When θ-CuAl<sub>2</sub> with Zr substituted on Cu sites at the (101)[010] symmetric tilt grain boundary (solute concentration at the boundary of 1 atom/0.92 nm²) is calculated with PBEsol (remark: not checked against measurements; a lower structure of the clean boundary exists; a lower, rearranged form isn't counted; may depend strongly on the coverage), the Rice-Wang embrittlement energy per solute atom, signed negative for embrittlers and positive for cohesion enhancers, solute at its lowest-energy site on either fracture surface is -0.49 eV. When a Zn atom (bonded to 4 O; to 5 O without the defect; 3.32 Å from the defect) at an O vacancy holding two H (charge 0; as two H on metals; the missing O was bonded to 2 In and 2 Zn; nearest metals Zn at 1.9 Å, In at 2.2 Å, In at 2.5 Å, Zn at 2.7 Å and Zn at 3.6 Å) in amorphous In-Zn oxide (In:Zn = 1:5) is calculated with r2SCAN (remark: such values missed their lab check; a learned potential made the glass), the electric quadrupole interaction constant C_Q(⁶⁷Zn) is 25.9 MHz and the EFG tensor asymmetry is 0.27. We ran PBEsol ΔSCF on r²SCAN+rVV10 geometries on a surface Ru atom (bonded to O and 9 Ru, and to Ru of the adsorbate; 1.2 Å below the adsorbate-free surface's top heavy atom; one of 2 alike) beside reacted (benzene)(1,3-cyclohexadiene)ruthenium (split into C6H8Ru (on O and Ru) and C6H6 (with no bond to the surface)) on Ru(0001), with a quarter layer of O in hcp hollows (2×2) (coverage 0.99 per nm²) (remark: its lab check passed, but had no case like this; other products may be lower) and found that its Ru 3d5/2 core-level binding energy (CLBE, Fermi-level reference, aligned to one measured peak) is 280.11 eV and its ruthenium 3d5/2 core-electron binding energy shift (ΔCEBE) from the same level in the substrate is 0.12 eV. When a substitutional Au dopant next to interstitial Mn in silicon (Si) (charge +1, spin 3/2, about C3v symmetry, nucleus: Si with 4 Si at 2.35 to 2.42 Å and 1 Mn at 2.77 Å, 2.77 Å from the atom with the most spin, mean of 3 alike) is calculated with HSE06 (remark: may be spin-contaminated; sensitive to the k-mesh), the spin-up minus spin-down electron count in the atom's Voronoi cell is 0.024 electrons, the l = 0 projected spin population in the atom's PAW sphere is 0.002 electrons, the spin-up minus spin-down p occupation in the atom's PAW sphere is 0.007 electrons and the N<sub>d</sub>↑ − N<sub>d</sub>↓ in the atom's PAW sphere is 0.001 electrons. When Cu at the Σ = 9 (114)[1-10] symmetric tilt grain boundary in bcc W (solute coverage 1.17 atoms/nm²) is calculated with r2SCAN (remark: this method missed its lab check), the segregation energy at the most favorable segregation site, referenced to the lowest-energy bulk W site (negative means segregation is favorable) is -1.26 eV. When isolated Cu(ads) at step B (triangular microfacet) of Re(0001) is calculated with transition-state theory on RPBE with r²SCAN+rVV10's prefactor (remark: the same calculation in r2SCAN+rVV10 missed its lab check on barriers; only a scale, as the barrier is under 3 kT), the terrace hopping rate per path at 400 °C is 2.1e+11 s⁻¹. When the ligand transfer F* + TiCl4 → Cl* + TiFCl3, which hands Cl to a top Sc atom (originally bonded to 6 F) on ScF3(100) at its sixfold site (1.62 nm² cell) is calculated with ωB97M-V//r²SCAN+rVV10 (remark: not checked against measurements), the energy of the deepest minimum found relative to the separated reactants is -2.11 eV and the reaction energy from the deepest bound state found to the separated products is 1.85 eV. We ran HSE06 on Fe replacing Ga next to In replacing Ga in gallium nitride (GaN) (charge +1, spin 2, about Cs symmetry, nucleus: Fe with 4 N at 1.89 to 1.94 Å, part of the defect and with the most spin) (remark: transition-metal guests' couplings missed their lab check; the orbital term is left out, and may be large) and found that its isotropic component of the ⁵⁷Fe A tensor is -14.3 MHz and its ⁵⁷Fe dipolar hyperfine parameter A<sub>dip</sub> (A∥ = A<sub>iso</sub> + 2A_dip) is 0.81 MHz. When a surface O atom (bonded to 2 Ga, and to Si of the adsorbate; level with the adsorbate-free surface's top heavy atom) beside reacted Si2H6 (split into H5Si2 (on O) and H (on Ga)) on bare β-Ga2O3(010) (coverage 0.73 per nm²) is calculated with HSE06 ΔSCF on r²SCAN+rVV10 geometries (remark: its lab check passed, but had no case like this; the surface is metastable, as it has a lower form; other products may be lower), the O 1s binding energy (referenced to the vacuum level of the adsorbate-free surface, calibrated to one measured line) is 537.38 eV and the oxygen 1s core-electron binding energy shift (ΔCEBE) from the same level in the substrate is 1.09 eV. We ran transition-state theory on RPBE with r²SCAN+rVV10's prefactor on a single Al atom adsorbed at an A-type, square-microfaceted step of Zn(0001) (remark: the same calculation in r2SCAN+rVV10 missed its lab check on barriers; the adatom is metastable, as it's lower once it enters or rearranges the surface) and found that its hopping rate per path for step descent at 25 °C is 8.4e+09 s⁻¹, its hopping rate per path for step descent at 100 °C is 2.5e+10 s⁻¹ and its hopping rate per path for step descent at 250 °C is 8.9e+10 s⁻¹. We ran PBEsol on the band of the symmetric Co-C stretch of CH bonded to two C and Co (one mode per cell) at the reacting site after the step CoCp(CO)2 → Co(C5H5)(CO)* + CO* on pristine Rh(111) (supercell cross-section 1.0 nm²) (remark: such values missed their lab check in r2SCAN+rVV10; the product may have lower forms) and found that its harmonic frequency ω is 410 cm^-1. We ran r²SCAN+rVV10 on an originally bare m-WO<sub>3</sub>(001) slab with 3.7 S atoms/nm² substituted on O sites (1.08 nm^2 surface supercell) and found that its mean QTAIM (Bader) atomic charge in the starting surface, surface W subsequently bonded to 1 added S is 3.12 e, its mean Bader charge of surface W bonded to 1 added S, after modification is 2.80 e, its d<sub>bb</sub>(W–O), mean over intact back bonds, before modification, surface W bonded to 1 added S is 2.008 Å and its mean W–O back-bond length after modification, intact back bonds of surface W bonded to 1 added S is 2.009 Å.